First-principles data

Pt2NiGa in I4/mmm, No. 139 was studied in PBEsol, where its second-order elastic constant C13 equals 198.4 GPa, its second-order elastic constant C33 equals 282.6 GPa, its second-order elastic constant C44 equals 95.06 GPa, its maximum spin magnetic moment on a single atom equals 0.306 μ_B, its Poisson's ratio νH in the Hill approximation equals 0.355 and its longitudinal wave speed cL in a polycrystal equals 4.562 km/s.
Within PBEsol, SrMgCoGa2 in P4/mmm, No. 123 is found to have a second-order elastic constant C13 of 7.72 GPa, a second-order elastic constant C33 of 155.4 GPa, a second-order elastic constant C44 of 17.92 GPa, a maximum zone-centre phonon frequency ω_max of the modelled cell of 397.1 cm^-1, a Poisson's ratio νH in the Hill approximation of 0.263 and a longitudinal wave speed cL in a polycrystal of 4.747 km/s.
Within LDA, Ta4MoWFe2 in P4/mmm (1 + 1 superlattice) is found to have a second-order elastic constant C13 of 172.0 GPa, a second-order elastic constant C33 of 443.1 GPa, a second-order elastic constant C44 of 66.12 GPa, a maximum spin magnetic moment on a single atom of 0.593 μ_B, an element-resolved orbital moment for the most magnetic element of 0.042 μ_B and a Poisson's ratio νH in the Hill approximation of 0.354.
Within HISS, BaCo3Pb2 in P6/mmm, No. 191 (remark: doubtful: the cell isn't fully relaxed) is found to have a second-order elastic constant C13 of 37.85 GPa, a second-order elastic constant C33 of 99.95 GPa, a second-order elastic constant C44 of 18.56 GPa, a maximum zone-centre phonon frequency ω_max of the modelled cell of 171.6 cm^-1, a maximum spin magnetic moment on a single atom of 2.074 μ_B and a Poisson's ratio νH in the Hill approximation of 0.437.